a learned potential, which relaxed it where DFT didn't predicts that monoclinic Na2AgSn (C2/m) has a volume, as a learned potential alone relaxes it of 26.01 Å³ per atom, a formation energy, as a learned potential alone relaxes it of -0.004 eV per atom and an energy above rivals, as a learned potential alone relaxes it of 159 meV per atom.

optB86b-vdW predicts that trigonal CaSeO2 (P3) has a formation energy of -1.9 eV/atom.